Computed values

ZnAlON (Pmc21); DFT-r2SCAN; bulk elastic modulus 162 GPa
KBeP (C2/m); r2SCAN shifted to the HSE06 gap; refractive index at 589 nm at 33° to the c axis 2.16; refractive index at 589 nm in a direction 48° from the a axis 2.61; refractive index for 589 nm light polarised parallel to the b-axis 2.82
HfNb₄Ir₅ (P4/mmm); DFT-r2SCAN; orbital-resolved DOS at E_F for Hf 5d (eV⁻¹ per Hf atom) 0.73; orbital-resolved DOS at E_F for Nb 4d (eV⁻¹ per Nb atom) 0.94; orbital-resolved DOS at E_F for Ir 5d (eV⁻¹ per Ir atom) 0.38
InTa₄Se₈ (F4̄3m); DFT-r2SCAN; calculated band gap 0.00 eV
In₂WO₆ (P2/c); DFT-r2SCAN; conduction-band density-of-states effective mass 2.3 mₑ; N_C (300 K) 8.7e+19 cm^-3; ΔE to next CB 0.21 eV; m_h 2.2 mₑ; m_h* (DOS) 2.3 mₑ; N_V (300 K) 8.8e+19 cm^-3
LaPdAl₃ (I4̄m2); DFT-r2SCAN; free-carrier plasma energy without interband screening 4.61 eV; lowest principal unscreened plasma frequency 4.49 eV; lowest-energy plasmon 13.36 eV; solar energy absorption of an opaque layer 43 %; visible light transmission (VLT) through a 10 nm film 25 %; width of the hyperbolic region 0.00 eV
Sr2Pb2HoCu3O8 (P4/mmm); DFT-r2SCAN; ab-plane hole mass 0.39 mₑ
silver tellurate (Ag₂TeO₄) (C2/c); DFT-r2SCAN; formation energy -0.68 eV per atom